{"compound": "elemental silicon", "system": "substitutional Te, charge state q = 0", "method": "r²SCAN", "remark": "rough, as its electronic state depends on the k-points; sensitive to a small gap between the defect's levels", "stretching force constant between Te and Si (the nearest Si) [eV/Å²]": 4.7, "stretching force constant between Te and Si (the 2nd to 4th nearest Si) [eV/Å²]": 2.9}